Simulation summary

LDA gives ZnMgSe2 in P63mc (+3.6% (0001) biaxial strain) a mean in-plane stress, positive in tension of 3.375 GPa. r²SCAN predicts that GaCaLi in P-6m2 (-2.4% (0001) biaxial strain) has a mean in-plane stress, positive in tension of -1.996 GPa. r²SCAN predicts that WHfSi2O8 in Imm2 (+2% biaxial strain in the (001) plane, other dimensions held) has a mean in-plane stress, positive in tension of 10.06 GPa. PBE+D3(BJ) gives Pt3NbS6Se2 in P2/m (-3% biaxial strain in (100), no Poisson relaxation) a mean in-plane stress, positive in tension of -5.275 GPa. PBEsol predicts that Al10Cu2Co2Ir in P4mm (+3% biaxial strain in (001), no Poisson relaxation) (remark: doubtful) has a mean in-plane stress, positive in tension of 6.662 GPa. PBE predicts that PbZrBa2O6 in P4/mmm (+1.5% (001) biaxial strain) has a mean in-plane stress, positive in tension of 3.771 GPa. PBE predicts that Ge3Si3N8 in R3 (-1.2% (0001) biaxial strain) has a mean in-plane stress, positive in tension of -6.315 GPa. PBEsol gives Na3Cu5O4 in Cm (-2.4% biaxial strain in the (001) plane) (remark: doubtful) a mean in-plane stress, positive in tension of -1.788 GPa. PBEsol gives MoW3O12 in P4mm (-2% (001) biaxial strain) a mean in-plane stress, positive in tension of -8.639 GPa. LDA predicts that AlBN2 in Pm (+1.2% biaxial strain in the (001) plane) has a mean in-plane stress, positive in tension of 3.557 GPa. r²SCAN gives SnSi2CGe2 in I-4m2 (-0.8% (001) biaxial strain) a mean in-plane stress, positive in tension of -1.187 GPa. PBE+D3(BJ) gives YLaTe6 in Amm2 (+2.4% (001) biaxial strain) a mean in-plane stress, positive in tension of 3.061 GPa.